intermetallic SrRhPt$_{2}$Ga$_{4}$ in R$\bar{3}$m
functional: r2SCAN
interband ε2 (0.5 eV): 30
interband ε2 (0.75 eV): 28
interband ε2 (1 eV): 31
interband ε2 (1.25 eV): 24
interband ε2 (1.5 eV): 16
interband ε2 (2 eV): 15

Fr3Hg2Cl2F5 in I4/mmm
functional: HSE06
computed least direct gap: 3.82 eV
computed band gap with spin-orbit coupling: 2.85 eV
computed least direct gap with spin-orbit coupling: 3.54 eV